{"compound": "PSc3Te2", "space_group": "#15", "method": "r2SCAN", "ρ × λ (worst axis) [×10⁻¹⁶ Ω m²]": 33.6}
{"compound": "AuNb2Ru", "space_group": "#123", "method": "r2SCAN", "ρ × λ (worst axis) [×10⁻¹⁶ Ω m²]": 8.06}
{"compound": "P2SeY3", "space_group": "#164", "method": "r2SCAN", "ρ × λ (worst axis) [×10⁻¹⁶ Ω m²]": 56.7}
{"compound": "NiSi2Sr2", "space_group": "#12", "method": "r2SCAN", "ρ × λ (worst axis) [×10⁻¹⁶ Ω m²]": 59.4}